Calculations on Ag₂AlAsS₄ in P1 with evGW0@PBEsol yield a computed widest band gap in the vicinity of the Fermi level of 1.856 eV and a computed energy gap between occupied and unoccupied states of 1.856 eV. With PBEsol, we obtain for a substitutional Cd impurity at the Cu site (Cd_Cu) in double perovskite Sr₂IrCuO₆ (1 in 5) (remark: not the ground state) an energy of substitution of -0.44 eV. With r2SCAN, we obtain for a film, in (101) orientation, of RhAuIn₄ (about 7 Å thick ({111} on the underlying cubic axes)) (remark: doubtful) a D(E) averaged from about 0.2 eV below to about 0.2 eV above EF of 0.477 states/eV per atom. Calculations on a neutral Cu interstitial in VSn3S8 in R-3m (24-atom cell, from the pure elements) with PBEsol yield an E_f of -1.20 eV.